{"compound": "CdSiBr6", "space_group": "R-3", "method": "DFT-PBEsol", "hole mass (harmonic mean over directions) [m_e]": 1.079, "shear modulus (Hill average) [GPa]": 14.23, "Young's modulus (Hill average) [GPa]": 36.39, "elastic constant C11 [GPa]": 40.85, "elastic constant C12 [GPa]": 13.67}
{"compound": "TaPd", "space_group": "R-3m", "method": "vdW-DF3-opt1", "energy of formation [eV per atom]": -0.16}
{"compound": "Zr3NbSb2As2", "space_group": "P-6m2", "method": "SevenNet-0 (machine-learned potential)", "bulk modulus [GPa]": 96}
{"compound": "C10H2CuF12O4", "space_group": "P-1", "system": "at 4 GPa", "method": "optB86b-vdW+U+SOC", "largest spin moment on one atom [μB]": 0.653, "largest orbital moment on one atom, in size [μB]": 0.035}